Simulation summary

At the DFT (r2SCAN) level, Ti₂SiC (space group P4/mmm) (-1% uniaxial strain along [100]) shows an electronic density of states near the Fermi level (within about 0.2 eV) of 0.161 states/eV per atom, an average vF of 4.011 10⁵ m/s, an energy relative to the unstrained structure of 1.036 meV atom⁻¹ and a σ_uniaxial (tensile > 0) of -2.436 GPa.

At the DFT (PBEsol) level, Hf2TiAg (space group P4/mmm) shows an electronic density of states near the Fermi level (within about 0.2 eV) of 0.895 states/eV per atom, an average vF of 2.662 10⁵ m/s, a G_VRH of 51.08 GPa, a VRH Young's modulus of 134.4 GPa, an elastic tensor component C11 of 195.0 GPa and an elastic tensor component C12 of 56.57 GPa.

At the DFT (LDA) level, YTaAs (space group I4/mmm) (+1.5% biaxial strain in the (001) plane) shows an electronic density of states near the Fermi level (within about 0.2 eV) of 0.658 states/eV per atom.

At the DFT (PBEsol) level, V₃W₅ (space group Im3̄m) (+1.5% biaxial strain in the (110) plane) shows an electronic density of states near the Fermi level (within about 0.2 eV) of 0.562 states/eV per atom, an energy relative to the unstrained structure of 8.547 meV atom⁻¹ and a direction-averaged in-plane stress σip (positive for tension) of 6.001 GPa.